| formula | system | theory | nearest-neighbour C_ads–Ru_surf distance [Å] | nearest-neighbour O_ads–Ru_surf distance [Å] | r(C–H) within the adsorbate [Å] | r(C–O) within the adsorbate [Å] |
|---|---|---|---|---|---|---|
| HCO adsorbed on Ru(10-15) precovered with 1.8 (EtCp) per nm² | 1.69 nm² cell | rev-vdW-DF2 | 1.95 | 2.11 | 1.13 | 1.29 |